Computed values

Compound & Space group & Functional & Atomic volume [Å³ per atom] \\
\hline
O5 Sr3 V1 & P4/ncc & r²SCAN+U & 16 \\
Mg1 O1 Ta1 & P21/m & r2SCAN & 12 \\